Computed values

MgGdEuP2 in Cmc21, #36 / PBE+U / cell volume per atom 24.2 Å³/atom
LiPtInGa in F-43m, #216 / DFT-PBEsol (remark: without LO-TO splitting) / ω_max(Γ) 330 cm^-1